First-principles data

DFT-PBEsol run on ordered Hf₀.₅Zr₀.₅As₀.₅P₀.₅(112̄0) surface (#164), 5.5 Å thick film finished: surface energy γ = 1.88 J/m²
DFT-r2SCAN run on triclinic CuWO₄(110) surface, 3.4 Å thick film (remark: not the ground state) finished: surface energy γ = 0.47 J/m²
DFT (LDA) run on ZrCuGa(010) surface (#62), 6.2 Å thick film (remark: doubtful: it includes the strain energy of another functional's geometry) finished: surface energy γ = 2.13 J/m²
DFT-HSE06 run on ordered Ga₀.₂Al₀.₈N(001) surface (#71), 21.7 Å thick film finished: surface energy γ = 3.44 J/m²
HISS run on CuAl₅(101) surface (#123), 5.4 Å thick film (remark: doubtful: it includes the strain energy of another functional's geometry) finished: surface energy γ = 1.09 J/m²
PET-MAD-S 1.6 (machine-learned potential) run on HfAgGe₂(100) surface (#129), 3.8 Å thick film finished: surface energy γ = 1.31 J/m²
DFT-HSE06 run on ordered CaIrGa₀.₅Al₀.₅(001) surface (#15), 4.2 Å thick film (remark: doubtful: it includes the strain energy of another functional's geometry) finished: surface energy γ = 1.08 J/m²
PBEsol+SOC run on PrFeSi(100) surface (#129), 4.0 Å thick film (remark: doubtful) finished: surface energy γ = 1.53 J/m²
DFT-PBEsol run on FrHPo(010) surface (#38), 12.5 Å thick film (remark: doubtful) finished: surface energy γ = 0.15 J/m²
PET-OMAD-S (machine-learned potential) run on Zr₂MoAu(110) surface (#123), 9.6 Å thick film finished: surface energy γ = 1.80 J/m²
DFT-PBEsol run on Co₄AgSe₈(001) surface (#216), 10.0 Å thick film finished: surface energy γ = 0.41 J/m²
DFT (LDA) run on Sc₅GeTe₄(100) surface (#87), 4.6 Å thick film (remark: doubtful: it includes the strain energy of another functional's geometry) finished: surface energy γ = 0.95 J/m²